{"formula": "TiN(111):NH (one NH in each N site of the next layer to grow)", "case": "reaction Ru(tmm)(CO)3 → Ru(tmm)(CO)2* + CO (Ru(tmm)(CO)3 = tricarbonyl(trimethylenemethane)ruthenium), surface cell area 0.93 nm²", "xc": "rev-vdW-DF2//r2SCAN+rVV10", "remark": "r2SCAN+rVV10 missed its lab check on barriers", "transition-state energy relative to the adsorbed state [eV]": 1.68, "transition-state energy referenced to the reactants at infinite separation [eV]": 1.26}
{"formula": "amorphous Si3N4 with 4.3×10¹⁴ cm⁻² NH2 and 4.3×10¹⁴ cm⁻² NH", "case": "reaction C4H11O3Si* + H2 → Si(nBu)(OH)3 + H* at a full inhibitor layer of butyltrihydroxysilane (bound by Si(nBu)(OH)3 + NH2* → SiC4H11O3* + NH3; 3.4 per nm²), surface cell area 1.16 nm²", "xc": "ωB97M-V//r2SCAN+rVV10", "remark": "r2SCAN+rVV10 missed its lab check on layers' densities and losses; its edge-sharing tetrahedra may be unusually reactive; one patch of a glass that a learned potential made; the slab has a lower form", "transition-state energy relative to the adsorbed state [eV]": 3.02, "transition-state energy referenced to the reactants at infinite separation [eV]": 2.95, "energy of the adsorbed products relative to the separated reactants [eV]": 1.22, "reaction energy including product desorption, relative to the separated reactants [eV]": 2.47, "desorption energy E_des of the gas-phase product [eV]": 1.25}
{"formula": "clean C54-TiSi2(001) surface", "case": "reaction C2H5O* → C2H5* + O* at a full inhibitor layer of ethanol (bound by EtOH → C2H5O* + H*; 5.1 per nm²), surface cell area 1.57 nm²", "xc": "r2SCAN+rVV10", "remark": "this method missed its lab check on layers' densities and losses; a lower path may exist; other bonds change too; the slab has a lower form", "activation barrier [eV]": 1.71}
{"formula": "Si(100)-(2×1), with one H on each dimer atom, carrying the product of Ru(chd)(CO)3 → Ru(chd)(CO)2* + CO", "case": "reaction RuH(chd)(CO)2* + H2 → RuH(chd)(CO)(H2)* + CO, surface cell area 1.18 nm²", "xc": "rev-vdW-DF2//r2SCAN+rVV10", "remark": "not checked against measurements; an unconfirmed saddle; other bonds change too; the saddle may be that of another motion", "transition-state energy relative to the adsorbed state [eV]": 1.84, "transition-state energy referenced to the reactants at infinite separation [eV]": 1.77}
{"formula": "bare Co(0001) surface", "case": "reaction HfCp2Me2 → Hf(C5H5)2Me* + Me* (HfCp2Me2 = bis(cyclopentadienyl)dimethylhafnium), surface cell area 0.84 nm²", "xc": "r2SCAN+rVV10", "remark": "this method missed its lab check on barriers; an approximate top, which may be no true saddle; crowded by its periodic images", "transition-state energy relative to the adsorbed state [eV]": 0.23, "transition-state energy referenced to the reactants at infinite separation [eV]": -1.10}
{"formula": "hydroxylated monoclinic ZrO2(-111), with 4.5 bridging OH per nm², carrying the product of O-H* + Mo(NtBu)2(NMe2)2 → O-Mo(NtBu)2(NMe2)* + HNMe2", "case": "reaction Mo(NtBu)2(NMe2)* + H2 → MoH(NtBu)(NHtBu)(NMe2)*, 1.33 nm² cell", "xc": "r2SCAN+rVV10", "remark": "not checked against measurements", "transition-state energy relative to the adsorbed state [eV]": 1.70, "transition-state energy referenced to the reactants at infinite separation [eV]": 1.61, "energy of the adsorbed products relative to the separated reactants [eV]": 0.17}
{"formula": "OH-terminated disordered RuO2 layer on Ru(0001) at 3.8 OH/nm², modelling native ruthenium oxide", "case": "reaction C4H9S* → C4H8 + S* + H* at a full inhibitor layer of butanethiol (bound by BuSH + OH* → C4H9S* + H2O; 3.8 per nm²), surface cell area 1.57 nm²", "xc": "RPBE//r2SCAN+rVV10", "remark": "r2SCAN+rVV10 missed its lab check on layers' densities and losses; its electronic state is in doubt; one patch of a glass that a learned potential made", "activation barrier [eV]": 1.86, "ΔE_r (products adsorbed on the surface) [eV]": 0.94, "overall reaction energy to the desorbed, non-interacting products [eV]": 0.58, "desorption energy E_des of the gas-phase product [eV]": -0.36}
{"formula": "bare Ru(0001) surface", "case": "reaction Ir(acac)3 → C15H20IrO6* + H* (by C-H scission; Ir(acac)3 = tris(acetylacetonato)iridium), surface cell area 1.57 nm²", "xc": "r2SCAN+rVV10", "remark": "this method missed its lab check on barriers; crowded by its periodic images; the adsorbed molecule has a nearly broken bond", "transition-state energy relative to the adsorbed state [eV]": 1.23}
{"formula": "amorphous Al2O3 with 7.2 OH/nm²", "case": "reaction acetone → acetone* (bound by its C and its O, with one of the surface's OH pulled off it and onto the C in the product's settled form), surface cell area 1.11 nm²", "xc": "r2SCAN+rVV10", "remark": "this method missed its lab check on barriers; a lower path may exist; includes a surface proton's move; one patch of a glass that a learned potential made; the slab has a lower form", "transition-state energy relative to the adsorbed state [eV]": 1.08}
{"formula": "bare Ta(110) surface", "case": "reaction Ru(EtCp)2 → C14H17Ru* + H* (by C-H scission; Ru(EtCp)2 = bis(ethylcyclopentadienyl)ruthenium), surface cell area 1.23 nm²", "xc": "rev-vdW-DF2//r2SCAN+rVV10", "remark": "r2SCAN+rVV10 missed its lab check on barriers; the adsorbed molecule has a nearly broken bond", "transition-state energy relative to the adsorbed state [eV]": 0.98}
{"formula": "amorphous SiO2 with 4.1 OH per nm²", "case": "reaction AlHMe2 → AlC2H6* + H* (AlHMe2 = hydridodimethylaluminium), 1.45 nm² cell", "xc": "optB88-vdW//r2SCAN+rVV10", "remark": "r2SCAN+rVV10 missed its lab check on barriers; one patch of a glass that a learned potential made; the slab has a lower form", "transition-state energy relative to the adsorbed state [eV]": 1.11, "transition-state energy referenced to the reactants at infinite separation [eV]": -0.18}
{"formula": "Si0.5Ge0.5(100)-(2×1), with one H on each dimer atom", "case": "reaction Si-H* + MoCl5 → Si-Cl* + MoHCl4, 1.22 nm² cell", "xc": "rev-vdW-DF2//r2SCAN+rVV10", "remark": "r2SCAN+rVV10 missed its lab check on barriers; one random arrangement of the alloy; the saddle may be that of another motion", "transition-state energy relative to the adsorbed state [eV]": 0.59, "transition-state energy referenced to the reactants at infinite separation [eV]": -0.21}
{"formula": "(0001)-oriented AlN (uppermost Al sites ¾ NH2, ¼ NH3) with N-bound MoO2Br left by HBr elimination between MoO2Br2 and a surface N-H group", "case": "reaction MoO2Br* + H2 → MoHO2* + HBr, surface cell area 1.00 nm²", "xc": "r2SCAN+rVV10", "remark": "not checked against measurements; an unconfirmed saddle; the polar slab has an unscreened field; the precursor's own reaction is doubtful", "transition-state energy relative to the adsorbed state [eV]": 1.46, "transition-state energy referenced to the reactants at infinite separation [eV]": 1.38}
{"formula": "a-Si2N2O (NH2: 1.7 nm⁻², OH: 3.4 nm⁻², NH: 3.4 nm⁻²)", "case": "reaction O-H* + MoOCl4 → O-MoCl4(OH)*, surface cell area 1.18 nm²", "xc": "r2SCAN+rVV10", "remark": "this method missed its lab check on barriers; a lower path may exist; its edge-sharing tetrahedra may be unusually reactive; one patch of a glass that a learned potential made; the slab has a lower form", "transition-state energy relative to the adsorbed state [eV]": 1.10, "transition-state energy referenced to the reactants at infinite separation [eV]": -0.04}
{"formula": "hydroxylated hexagonal La2O3(0001), with 10.0 OH per nm²", "case": "reaction [C6H6N]* + MoCl5 → Cl* + [C6H6N]MoCl4 at a full inhibitor layer of aniline (bound by aniline + OH* → C6H6N* + H2O; 3.3 per nm²), 1.20 nm² cell", "xc": "rev-vdW-DF2//r2SCAN+rVV10", "remark": "not checked against measurements; from a constrained structure, not a true saddle; the adsorbed precursor is ionized, so this holds only at about one per cell; the constraint may raise the top; the slab has a lower form; the surface has many forms, and lower ones may exist", "transition-state energy relative to the adsorbed state [eV]": 0.34}
{"formula": "bare Mo(110) surface", "case": "reaction C12H28NSi* → CH2* + C11H26NSi* at a full inhibitor layer of (dimethylamino)dimethyl(octyl)silane (bound by SiMe2(nOct)(NMe2) → SiC12H28N* + ½ H2; 2.6 per nm²), surface cell area 1.54 nm²", "xc": "r2SCAN+rVV10", "remark": "this method missed its lab check on layers' densities and losses; an unconfirmed saddle", "activation barrier [eV]": 0.89}
{"formula": "amorphous HfO2 with 6.7 OH per nm²", "case": "reaction Ge2H6 → GeH3* + GeH3*, 1.19 nm² cell", "xc": "optB88-vdW//r2SCAN+rVV10", "remark": "r2SCAN+rVV10 missed its lab check on barriers; a lower path may exist; one patch of a glass that a learned potential made", "transition-state energy relative to the adsorbed state [eV]": 1.06, "transition-state energy referenced to the reactants at infinite separation [eV]": 0.37}
{"formula": "Ge(100)-(2×1):H with one H per dimer atom", "case": "reaction Ge-H* + MoOCl4 → Ge-MoOCl3* + HCl, surface cell area 1.28 nm²", "xc": "HSE06-D3(BJ)//r2SCAN+rVV10", "remark": "r2SCAN+rVV10 missed its lab check on barriers; an electron probably moves on adsorption; its electronic state is in doubt; the path was followed in a higher electronic state", "transition-state energy relative to the adsorbed state [eV]": 0.92}
{"formula": "amorphous TiO2 at 4.1 OH·nm⁻² bearing the O-MoO2(acac)* species left when MoO2(acac)2 reacts with O-H* and gives off Hacac", "case": "reaction MoO2(acac)* + H2 → MoHO(OH)(acac)*, surface cell area 1.46 nm²", "xc": "r2SCAN+rVV10", "remark": "not checked against measurements; one patch of a glass that a learned potential made; the precursor's own reaction is doubtful", "transition-state energy relative to the adsorbed state [eV]": 1.97, "transition-state energy referenced to the reactants at infinite separation [eV]": 1.84, "reaction energy to the adsorbed products relative to the separated reactants (annealed surface) [eV]": 0.80}
{"formula": "bare Cu(111)", "case": "reaction 2 PC6H6O3* → PC6H6O2* + PC6H5O3* + HO* at a full inhibitor layer of phenylphosphonic acid (bound by PhPO3H2 → PC6H6O3* + ½ H2; 4.7 per nm²), 1.48 nm² cell", "xc": "optB88-vdW//r2SCAN+rVV10", "remark": "r2SCAN+rVV10 missed its lab check on layers' densities and losses", "activation barrier [eV]": 2.65}
{"formula": "bare c-TaN(100) (distorted)", "case": "reaction Ru(acac)3 → Ru(acac)2* + acac* (Ru(acac)3 = tris(acetylacetonato)ruthenium), surface cell area 1.54 nm²", "xc": "RPBE//r2SCAN+rVV10", "remark": "r2SCAN+rVV10 missed its lab check on barriers; crowded by its periodic images; from a constrained structure, not a true saddle; its electronic state is in doubt; the adsorbed molecule has a nearly broken bond; the ideal slab's distortion is peculiar to this cell", "transition-state energy relative to the adsorbed state [eV]": 0.26}
{"formula": "wurtzite CoO(0001) with 5.7 bridging OH per nm² (a model of cobalt's native oxide), carrying the product of Ru(dmbd)(CO)3 → Ru(dmbd)(CO)2* + CO", "case": "reaction Ru(dmbd)(CO)2* + H2 → RuH(CO)2(dmbd·H)*, 1.40 nm² cell", "xc": "optB88-vdW//r2SCAN+rVV10", "remark": "not checked against measurements; this method nearly closes the oxide's gap", "transition-state energy relative to the adsorbed state [eV]": 1.53, "transition-state energy referenced to the reactants at infinite separation [eV]": 1.43, "reaction energy to the adsorbed products relative to the separated reactants (annealed surface) [eV]": -0.38}
{"formula": "amorphous MoO3 with 4.1 OH per nm² (a model of molybdenum's native oxide)", "case": "reaction Mo(MeCp)(CO)2(NO) → Mo(CO)2(NO)* + MeCp* (Mo(MeCp)(CO)2(NO) = dicarbonyl(methylcyclopentadienyl)(nitrosyl)molybdenum), 1.46 nm² cell", "xc": "rev-vdW-DF2//r2SCAN+rVV10", "remark": "r2SCAN+rVV10 missed its lab check on barriers; a lower path may exist; a structure isn't fully relaxed; one patch of a glass that a learned potential made; the saddle may be that of another motion", "transition-state energy relative to the adsorbed state [eV]": 2.27, "transition-state energy referenced to the reactants at infinite separation [eV]": 1.33}
{"formula": "hydroxylated rutile SnO2(110) (4.7 terminal and 4.7 bridging OH per nm²)", "case": "reaction O-H* + HfCp(NMe2)3 → O-Hf(NMe2)3* + CpH (with further changes of bonds; HfCp(NMe2)3 = (cyclopentadienyl)tris(dimethylamido)hafnium), surface cell area 1.29 nm²", "xc": "HSE06-D3(BJ)//r2SCAN+rVV10", "remark": "r2SCAN+rVV10 missed its lab check on barriers; a higher saddle may lie on the way; a lower path may exist; an electron probably moves on adsorption; sensitive to the slab's thickness", "transition-state energy relative to the adsorbed state [eV]": 1.04}